Computed values

| Compound | Theory | Remark | Result | experimental value |
|---|---|---|---|---|
| perovskite calcium stannate (001) grown on copper indium diselenide (110) | r2SCAN+rVV10 | - | interface separation energy 1.19 J/m^2; minimum atom–atom distance between film and substrate 2.11 Å; interface dipole barrier -0.779 eV | - |
| molybdenum monocarbide (10−10) (tungsten carbide type)/zinc(0001) interface | r2SCAN+rVV10 | - | work of interfacial separation per unit area 2.03 J/m^2; W_adh (upper limit 2 × metal surface energy) 1.15 J/m^2; contact angle θ 0 deg; interfacial spacing d 2.27 Å | - |
| P63/mmc V2GaC(0001) on P63/mmc Mg(10-10) | r2SCAN+rVV10 | - | interface separation energy 2.55 J/m^2; minimum atom–atom distance between film and substrate 2.63 Å; contact potential across the interface 1.14 eV | - |
| indium(101) grown on AlB2-type yttrium disilicide (10-10) | r2SCAN+rVV10 | - | interface separation energy 1.31 J/m^2; minimum atom–atom distance between film and substrate 2.72 Å; contact potential across the interface -0.556 eV | - |
| Immm Nb3B4(001) on P63mc AlN(10-10) | r2SCAN+rVV10 | this method failed a lab check: work of separation | interface separation energy 2.82 J/m^2 | - |
| CuMnAs(100) grown on palladium monotelluride (0001) | r2SCAN+rVV10 | - | interface separation energy 1.60 J/m^2; minimum atom–atom distance between film and substrate 2.48 Å; contact potential across the interface -0.449 eV | - |
| cobalt disilicide (110) grown on nickel disilicide (110), fit 3 | r2SCAN+rVV10 | - | interface separation energy 3.98 J/m^2; minimum atom–atom distance between film and substrate 2.24 Å; contact potential across the interface 0.320 eV | - |
| sodium azide (01-12) grown on molybdenum diselenide (0001) | r2SCAN+rVV10 | - | interface separation energy 0.242 J/m^2; minimum atom–atom distance between film and substrate 3.20 Å; interface dipole barrier -0.0348 eV | - |
| Fm-3m TiN(100) on Fm-3m Cu(110), fit 2 | r2SCAN+rVV10 | - | interface separation energy 1.73 J/m^2; minimum atom–atom distance between film and substrate 2.09 Å; contact potential across the interface -1.68 eV | - |
| thallium bismuth sulfide (0001) grown on antimony telluride (0001) | r2SCAN+rVV10 | - | interface separation energy 0.267 J/m^2; minimum atom–atom distance between film and substrate 3.46 Å; interface dipole barrier -0.229 eV | - |
| Fm-3m Pt(111) on R-3 MgTiO3(0001) | r2SCAN+rVV10 | this method failed a lab check: work of separation | interface separation energy 1.23 J/m^2 | - |
| indium(101) grown on Ru2B3(10-12), fit 3 | r2SCAN+rVV10 | - | interface separation energy 2.41 J/m^2; minimum atom–atom distance between film and substrate 2.41 Å; contact potential across the interface -1.03 eV | - |
| platinum(111) grown on titanium nickel tin (110), fit 2 | r2SCAN+rVV10 | this method failed a lab check: work of separation | interface separation energy 4.55 J/m^2 | - |
| Ni3Ge(100) grown on bcc tungsten(100) | r2SCAN+rVV10 | - | interface separation energy 5.87 J/m^2; minimum atom–atom distance between film and substrate 2.35 Å; contact potential across the interface 0.724 eV | - |
| tungsten mononitride (10-10) grown on rhombohedral indium monoselenide (0001) | r2SCAN+rVV10 | this method failed a lab check: work of separation | interface separation energy 0.336 J/m^2 | - |
| nickel monoaluminide (110) grown on gadolinium niobate (010) | r2SCAN+rVV10 | this method failed a lab check: work of separation | interface separation energy 0.706 J/m^2 | - |
| scandium monotelluride (10-10) grown on Ti2AlC(0001) | r2SCAN+rVV10 | - | interface separation energy 1.75 J/m^2; minimum atom–atom distance between film and substrate 2.66 Å; contact potential across the interface -1.22 eV | - |
| Co2MnSi(110) grown on Co2MnGe(110) | r2SCAN+rVV10 | - | interface separation energy 5.10 J/m^2; minimum atom–atom distance between film and substrate 2.40 Å; contact potential across the interface 0.0636 eV | - |
| tungsten carbide (10-11) grown on Hf5Al3N(10-10) | r2SCAN+rVV10 | - | interface separation energy 3.92 J/m^2; minimum atom–atom distance between film and substrate 2.06 Å; contact potential across the interface -0.536 eV | - |
| Si3Ge(110) [diamond structure (100)] grown on gold(I) iodide (001) | r2SCAN+rVV10 | - | interface separation energy 0.209 J/m^2; minimum atom–atom distance between film and substrate 2.83 Å; interface dipole barrier 0.530 eV | - |
| V2GaC(0001) grown on yttrium fluoride (010) | r2SCAN+rVV10 | this method failed a lab check: work of separation | interface separation energy 0.849 J/m^2 | - |
| calcium magnesium nitride (0001) grown on hexagonal molybdenum ditelluride (0001) | r2SCAN+rVV10 | - | interface separation energy 0.572 J/m^2; minimum atom–atom distance between film and substrate 3.04 Å; interface dipole barrier -0.749 eV | - |
| terbium monotelluride (100) grown on CuAl(001) | r2SCAN+rVV10 | - | interface separation energy 1.48 J/m^2; minimum atom–atom distance between film and substrate 2.57 Å; contact potential across the interface -1.01 eV | - |
| zirconia(001) (tetragonal zirconia structure)/cobalt(0001) interface | r2SCAN+rVV10 | this method failed a lab check: a work of adhesion's change between two substrates | work of interfacial separation per unit area 1.36 J/m^2; W_adh (upper limit 2 × metal surface energy) 1.36 J/m^2; contact angle θ 118 deg | Co on ZrO2: work of adhesion 1.26 J/m² (liquid metal, in Ar + H2, sessile drop contact angle) |